DFT (PBEsol) predicts that TiWC (#156) (under 2.5 GPa) has an atomic volume of 12 Å^3/atom.

DFT (PBEsol) predicts that NaYPd10 (P6/mmm) (-1.6% uniaxial strain along [0001]) has an a-axis length of 5.240 Å, a lattice constant c of 8.644 Å, a D_calc of 9.502 g/cm³, an average nearest-neighbor distance ⟨dNN⟩ of 2.693 Å, a min. Na–1NN distance of 3.025 Å and a longest Na–neighbour distance in the first coordination sphere of 3.025 Å.

DFT (PBEsol) predicts that Nb3ZrO8 (#121) has a D_calc of 6.510 g/cm³, an average nearest-neighbor distance ⟨dNN⟩ of 2.013 Å, an a-axis length of 5.011 Å, a lattice constant c of 10.12 Å and an average nearest-neighbor distance at the 4-coordinate Nb site of 2.011 Å.

MACE-MPA-0 (machine-learned potential) predicts that CrTiCN (P4/mmm) has a B0 of 254 GPa.

DFT (PBE) predicts that LuAl5 (#191) has a D_calc of 4.552 g/cm³, an average nearest-neighbor distance ⟨dNN⟩ of 2.780 Å, an a-axis length of 5.439 Å, a lattice constant c of 4.413 Å and an Al-site bond distance averaged over the first neighbor shell of 2.712 Å.

DFT (PBE) predicts that SiSb2O7 (#176) has a ΔEf of -1.5 eV per atom.

DFT-LDA predicts that Al3P2As (#44) has a directional harmonic mean hole mass ⟨1/mh*⟩⁻¹ of 0.309 m_0, a G_Hill of 44.95 GPa and a Hill-averaged Young's modulus of 114.6 GPa.

DFT (PBE) predicts that rock-salt LaS (Fm-3m) (+1% biaxial strain in the (001) plane) has a density of states within about 0.2 eV of the Fermi energy of 0.603 states/eV per atom, a mean Fermi velocity ⟨vF⟩ of 6.621 10⁵ m/s, a strain energy of 3.140 meV/atom and a mean in-plane normal stress in the tension-positive convention of 1.991 GPa.

DFT (PBEsol) predicts that Mo3Ni (#221) (remark: doubtful) has a shear sound speed (polycrystalline) of 2.901 km/s and a Debye characteristic temperature from elastic data of 402.4 K.

PET-MAD-S 1.6 (machine-learned potential) predicts that Pb3Sn2Se2Te3 (#107) (uniaxial strain ∥ [110]: -1.5%) has an atomic volume of 32 Å^3/atom.

MACE-MPA-0 (machine-learned potential) gives Sn2BiNbO6 (P4/mmm) (remark: without LO-TO splitting) a highest phonon wavenumber at q = 0 (without LO–TO splitting) of 725 cm⁻¹.

DFT (PBE) gives FeB-type titanium monosilicide (#62) (-2.4% equibiaxial strain in (100)) a calculated band gap Eg of 0.0 eV. Experimentally, unstrained TiSi (Pnma) has a band gap of 0 eV (metallic, no gap).